{"compound": "Sr2CSO6", "space_group": "Pm, No. 6", "system": "temperature: 300", "method": "Boltzmann equation in PET-MAD, on a structure that the potential relaxed and DFT didn't", "relative coherence contribution to the lattice thermal conductivity at 300 K (BTE, machine-learned potential) [%]": 19, "4-phonon scattering normalised by total scattering for heat-transporting modes at 300 K (phonon Boltzmann equation, MLFF) [%]": 16, "phonon MFP at 50% of cumulative κL at 300 K from the Boltzmann transport equation with an MLIP [nm]": 8.2}
{"compound": "Er5Sc11O24", "space_group": "P-1, No. 2", "system": "non-spin-polarized", "method": "r2SCAN", "density ρ [g/cc]": 5.64}